First-principles data

Task: estimate the rev-vdW-DF2 result for RuO4 in No. 15 (at 2 GPa).
Answer: volume 13.7 Å³ per atom

As measured, MgLa (Pm-3m) has a formation enthalpy of -24.3 kJ/mol (β-brass type, 292 K).
Task: estimate the DFT-r2SCAN result for B2 MgLa.
Answer: formation energy -0.12 eV per atom